Calculated properties

- In₃Al₅N₈ in Pm, neutral nitrogen vacancy defect (site 3 of 8), 32-atom simulation cell: r2SCAN mean radial shift ⟨Δr⟩ of the defect's first neighbours (negative if inward) 0.075 Å, max. displacement of host atoms 0.177 Å
- BaI₂ in P31m, neutral iodine vacancy defect (11-fold site), 27-atom simulation cell: r2SCAN mean radial shift ⟨Δr⟩ of the defect's first neighbours (negative if inward) -0.024 Å, max. displacement of host atoms 0.183 Å
- HfZrN2 in P-6m2, neutral Zr-on-Hf antisite, 36-atom cell: PBE mean radial shift ⟨Δr⟩ of the defect's first neighbours (negative if inward) 0.020 Å, max. displacement of host atoms 0.021 Å
- tetragonal TlInSe2 in I4/mcm, neutral Se vacancy, 32-atom cell: PBEsol mean radial shift ⟨Δr⟩ of the defect's first neighbours (negative if inward) -0.235 Å, max. displacement of host atoms 0.279 Å
- Hf₅Nb₃N₈ in P2/m, neutral niobium vacancy defect (site 1 of 2), 32-atom simulation cell: PBE mean radial shift ⟨Δr⟩ of the defect's first neighbours (negative if inward) 0.018 Å, max. displacement of host atoms 0.095 Å
- GeBiSb₃Te₇ in P3m1, neutral antimony vacancy defect (site 2 of 3), 36-atom simulation cell: rev-vdW-DF2 mean radial shift ⟨Δr⟩ of the defect's first neighbours (negative if inward) -0.032 Å, max. displacement of host atoms 0.192 Å
- TiVC2 in R-3m, neutral C vacancy, 28-atom cell: r2SCAN mean radial shift ⟨Δr⟩ of the defect's first neighbours (negative if inward) 0.105 Å, max. displacement of host atoms 0.134 Å
- LiBC in P6₃/mmc, neutral boron vacancy defect, 54-atom simulation cell: PBE mean radial shift ⟨Δr⟩ of the defect's first neighbours (negative if inward) 0.170 Å, max. displacement of host atoms 0.170 Å
- WMoS₂Te₂ in P6̄m2, neutral sulfur vacancy defect, 24-atom simulation cell: PBE+D3(BJ) mean radial shift ⟨Δr⟩ of the defect's first neighbours (negative if inward) -0.018 Å, max. displacement of host atoms 0.040 Å
- InAlGaN₃ in Pmm2, neutral gallium vacancy defect, 24-atom simulation cell: PBE mean radial shift ⟨Δr⟩ of the defect's first neighbours (negative if inward) 0.257 Å, max. displacement of host atoms 0.346 Å
- AlNbO₄ in Cmmm, neutral oxygen vacancy defect (next to 1 Al and 2 Nb), biaxial ε∥ = +2% on (001) ≡ {001}_tet, 24 atoms/cell: PBE mean radial shift ⟨Δr⟩ of the defect's first neighbours (negative if inward) 0.329 Å, max. displacement of host atoms 0.360 Å
- rhombohedral GeSe, neutral germanium-on-selenium antisite defect, 32-atom simulation cell: rev-vdW-DF2 mean radial shift ⟨Δr⟩ of the defect's first neighbours (negative if inward) -0.053 Å, max. displacement of host atoms 0.093 Å
- Ga₂SbBi in R3m, neutral gallium vacancy defect (next to 1 Bi and 3 Sb), 28-atom simulation cell: PBE mean radial shift ⟨Δr⟩ of the defect's first neighbours (negative if inward) -0.325 Å, max. displacement of host atoms 0.484 Å
- Hf2ZrC3 in P-3m1, neutral Hf vacancy, 24-atom cell: PBEsol mean radial shift ⟨Δr⟩ of the defect's first neighbours (negative if inward) 0.093 Å, max. displacement of host atoms 0.096 Å
- TaMoS2Se2 in P3m1, neutral Se vacancy (next to 3 Mo), 24-atom cell: PBE+D3(BJ) mean radial shift ⟨Δr⟩ of the defect's first neighbours (negative if inward) -0.030 Å, max. displacement of host atoms 0.045 Å
- Ti₄AlGeC₂ in P6̄m2, neutral aluminum vacancy defect, (0001) biaxial strain ε = -1.2% (indexed on the ordered crystal's axes), 32 atoms per cell: PBE mean radial shift ⟨Δr⟩ of the defect's first neighbours (negative if inward) 0.001 Å, max. displacement of host atoms 0.023 Å